Simulation summary

compound	system	theory	remark	result
oxygen vacancy in amorphous indium–gallium–zinc oxide (In:Ga:Zn atomic ratio 1:3:6)	mean over 3 sites with 4 Zn around the O site	HSE06 hybrid DFT	a learned potential made the glass; not checked against measurements; the RPA puts such levels lower in energy; some of its traps are shallow in r2SCAN, and may ionise in a larger cell	(2+/0) level's depth below the conduction band minimum 0.48 eV; depth of the ε(+2/0) transition level below the CBM, after any downhill hop at each charge 0.23 eV; (+2/0) level depth below EC, both charge states fixed at one site 0.48 eV
Nb	O_i diffusion, path: the lowest for long-range travel	DFT (PBEsol)	an unconfirmed saddle	migration energy 1.08 eV